Computed values

| Formula | Symmetry | System | Method | Remark | Mean radial shift ⟨Δr⟩ of the defect's first neighbours (negative if inward) [Å] | Largest displacement magnitude among host-lattice atoms [Å] |
|---|---|---|---|---|---|---|
| orthorhombic Y3ScIn2N6 | No. 47 | neutral vacant N site (VN) (next to 4 In and 2 Y), 24-atom cell | r2SCAN | - | 0.032 | 0.131 |
| C15 YIr2 | No. 227 | neutral vacant Y site (VY), 24-atom cell | r2SCAN | - | -0.045 | 0.390 |
| beta-ZrSi | No. 63 | neutral vacant Zr site (VZr), 28-atom cell | PBE | - | -0.060 | 0.097 |
| β-MnO2 | No. 136 | neutral vacant O site (VO), 24-atom cell | PBEsol | - | 0.088 | 0.146 |
| Al6C3N2 | R-3m | neutral Al vacancy (next to 1 C and 3 N), 33-atom cell | PBE | - | 0.147 | 0.762 |
| trigonal NbWS2Se2 | No. 156 | neutral antisite Nb on the W sublattice (NbW), 24-atom cell | PBE+D3(BJ) | - | 0.028 | 0.039 |
| trigonal ordered TaWS3.5Se0.5 | No. 156 | neutral antisite Se on the S sublattice (SeS) (site 3 of 7), 36-atom cell | PBE+D3(BJ) | - | 0.040 | 0.049 |
| monoclinic ordered In0.4Ga0.4Al0.2P | No. 8 | neutral vacant P site (VP) (next to 2 Ga and 2 In), 30-atom cell | PBEsol | - | -0.190 | 0.489 |
| monoclinic ordered Ge0.0625Si0.9375 | No. 8 | neutral vacant Si site (VSi) (site 12 of 15), 48-atom cell | r2SCAN | - | -0.197 | 0.451 |
| monoclinic Li2MnO3 | - | neutral vacant Li site (VLi) (site 1 of 3), 36-atom cell | LDA | - | 0.057 | 0.074 |
| orthorhombic Fe6Co3PdNi2 | No. 65 | neutral antisite Pd on the Fe sublattice (PdFe) (next to 4 Co, 4 Fe, 2 Ni and 2 Pd), 24-atom cell | PBEsol | - | 0.030 | 0.082 |
| trigonal Zr2VN3 | No. 164 | neutral vacant vanadium site (Va_V), 24-atom cell | PBEsol | doubtful | 0.077 | 0.081 |
| MoN | P63/mmc | neutral N vacancy, 32-atom cell | PBE | - | -0.004 | 0.061 |
| trigonal ordered W0.5Mo0.5SeTe | No. 156 | neutral antisite Mo on the W sublattice (MoW), under +2.25% of biaxial strain in the (0001) plane, 24-atom cell | rev-vdW-DF2 | - | -0.001 | 0.008 |
| trigonal ordered SnS1.75Se0.25 | No. 156 | neutral vacant S site (VS) (site 7 of 7), 36-atom cell | r2SCAN+D3(BJ) | - | 0.059 | 0.630 |
| trigonal ordered CdS0.5Se0.5 | No. 156 | neutral vacant Cd site (VCd) (next to 4 S), 32-atom cell | PBEsol | - | -0.069 | 0.146 |
| double perovskite Ba2CoWO6 | - | neutral vacant O site (VO), 30-atom cell | PBEsol | - | 0.108 | 0.167 |
| WMoTe4 | P21/m | neutral W vacancy, 24-atom cell | PBE+D3(BJ) | - | -0.005 | 0.441 |
| FeSi-type RuSi | P213 | neutral Ru-on-Si antisite, 32-atom cell | PBEsol | - | -0.006 | 0.255 |
| orthorhombic CuGaSSe | No. 24 | neutral antisite S on the Se sublattice (SSe), 32-atom cell | PBE | - | -0.104 | 0.156 |
| tetragonal ordered Sc3Ga0.5Al0.5C | No. 123 | neutral vacant Sc site (VSc) (site 1 of 3), 30-atom cell | PBEsol | - | 0.077 | 0.113 |
| HfZr2N3 | P2/m | neutral Hf vacancy, 24-atom cell | PBE | - | 0.118 | 0.132 |
| trigonal In3P2As | No. 156 | neutral vacant As site (VAs), 24-atom cell | r2SCAN | - | -0.164 | 0.320 |
| orthorhombic FeCoF4 | No. 65 | neutral vacant F site (VF) (next to 2 Co and 1 Fe), 24-atom cell | PBE | - | -0.129 | 0.178 |
| orthorhombic TiSi | No. 65 | neutral vacant Ti site (VTi), 32-atom cell | PBEsol | - | -0.060 | 0.143 |
| monoclinic ordered Mg0.375Zn0.625O | No. 8 | neutral antisite Mg on the Zn sublattice (MgZn) (site 2 of 4), 32-atom cell | r2SCAN | - | -0.011 | 0.022 |
| monoclinic MgZn2O3 | No. 8 | neutral vacant Zn site (VZn) (site 2 of 4), 24-atom cell | LDA | - | 0.143 | 0.172 |
| triclinic Ga3Al3P5As | No. 1 | neutral vacant P site (VP) (site 2 of 5), 24-atom cell | PBE | - | -0.129 | 0.435 |
| trigonal Pt3S2Se4 | No. 156 | neutral vacant Pt site (VPt) (site 2 of 3), 36-atom cell | PBE+D3(BJ) | - | 0.099 | 0.172 |
| rhombohedral ordered Ga1.5Al0.5O3 | No. 146 | neutral vacant O site (VO) (site 1 of 2), 40-atom cell | PBEsol | - | -0.067 | 0.465 |
| In4GaAlP6 | Pm | neutral Al-on-P antisite (next to 1 Ga and 3 In), 24-atom cell | PBE | - | 0.087 | 0.160 |
| PbSnTe2 | Cmmm | neutral Te vacancy (next to 2 Pb and 4 Sn), under -1% of biaxial strain in the (110) plane ({100} on the underlying cubic axes), 32-atom cell | PBEsol | - | -0.118 | 0.267 |